Formula, Space group, Theory, Result
YHf2Zr3N6, C2/m, DFT (r2SCAN), formation enthalpy -1.92 eV/atom
Rb2InTiCl6, P21/c, r²SCAN+U+rVV10, energy above hull (E_hull) 34 meV per atom; volumetric mass density 3.07 g/cc
YVFe10Co, Imm2, DFT (r2SCAN), 3d-projected electron count per Co site in the occupied bands 7.8; band center ε_3d − E_F of occupied Co states -2.50 eV
MgMn4Cr2O12, C2, r²SCAN+U+rVV10, opposite-spin valence band edge below the VBM 1.13 eV; opposite-spin conduction band edge above the CBM 0.86 eV